compound	symmetry	case	theory	remark	E_vac − E_VBM [eV]	measured
Sn2Ge3SeTe4	R3m	(11-20) surface, 4.3 Å film	rev-vdW-DF2	-	4.9	-
trigonal Hg1 S1 Te3 Zn3	#156	(11-20) face, 6.4 Å thick film	HSE12s	-	5.9	-
monoclinic ordered Rb0.4Na0.6Br	#12	(010) face, 6.7 Å thick film	r2SCAN	-	5.6	-
hexagonal LaH3O3	-	(0001) face, 7.6 Å thick film	HSE06	-	6.6	-
Sc1 Se2	-	(001)-oriented film, ~10 Å thick, outermost Se replaced by Te	r2SCAN	-	4.4	-
Pb3Sn2S3Se2	I4mm	(100) surface, 8.4 Å film	LDA	-	4.7	-
hexagonal Bi1 Cu1 Yb1	#186	(10-10) face, 4.0 Å thick film	HSE06	-	4.0	-
monoclinic ordered HfS1.5Se0.5	#6	free-standing 2D crystal, thickness 1 layer	optB88-vdW	doubtful	6.4	-
LiTiSi2O6	C2/c	(001) surface, 7.4 Å film	HSE06	-	5.8	-
orthorhombic ordered PbSe0.75Te0.25	#44	(100) face, 6.2 Å thick film	HSE06	-	4.6	-
hexagonal Gd2O3	-	(11-20) face, 5.6 Å thick film	PBEsol	-	3.5	-
SrCaMgP2	-	(110) film, about 8 Å thick (on the ordered crystal's own axes), with Cd for the outermost Ca	MGGAC	-	4.1	-
hexagonal Te1 Zn1	#181	(11-20) face, 11.4 Å thick film	HISS	-	5.5	Te1 Zn1 (F-43m): ionisation energy = 5.79 eV
rhombohedral Br1 H1 S1 Zr1	#160	free-standing 2D crystal, 2-layer	HSE06+D3(BJ)	doubtful	7.3	-
monoclinic As1 Ba2 Sb1 Zn1	#11	(010) face, 11.5 Å thick film	PBEsol	-	3.6	-
tetragonal Br1 La1 O1	#129	(101) face, 14.3 Å thick film	r2SCAN	-	4.5	-